| Formula | Symmetry | Case | Theory | Result |
|---|---|---|---|---|
| HfRuRhSn | F-43m | neutral Rh vacancy, Rh-rich | r²SCAN | unrelaxed defect formation energy 1.17 eV |
| cubic Zr3Zn3N | Fd-3m | neutral vacancy on the nitrogen sublattice, N-rich | r²SCAN | unrelaxed defect formation energy 4.68 eV; change in net magnetic moment 0.0 μ_B |